Computed values

At the r²SCAN level, Pt6AuGa in P4/mmm shows a product of resistivity and electron mean free path along the least favourable axis of 7.57 ×10⁻¹⁶ Ω m².
According to r²SCAN, HfZrCu in Cmcm has a product of resistivity and electron mean free path along the least favourable axis of 25.4 ×10⁻¹⁶ Ω m².
At the r2SCAN+rVV10 level, Mn2CrTe6 in P-31m shows a product of resistivity and electron mean free path along the least favourable axis of 60.2 ×10⁻¹⁶ Ω m².
At the r²SCAN level, Hf3Zr3FeGa2 in P-62m shows a product of resistivity and electron mean free path along the least favourable axis of 33.7 ×10⁻¹⁶ Ω m².
According to r²SCAN, FeTa2Se4 in C2/m has a product of resistivity and electron mean free path along the least favourable axis of 163 ×10⁻¹⁶ Ω m².
At the r²SCAN level, Er3Ag3Ga8 in Immm shows a product of resistivity and electron mean free path along the least favourable axis of 48.5 ×10⁻¹⁶ Ω m².
According to r²SCAN, MgRhBi2 in P-3m1 has a product of resistivity and electron mean free path along the least favourable axis of 33.3 ×10⁻¹⁶ Ω m².
At the r2SCAN+rVV10 level, Ag2SbTeSe2 in Cmc21 shows a product of resistivity and electron mean free path along the least favourable axis of 105 ×10⁻¹⁶ Ω m².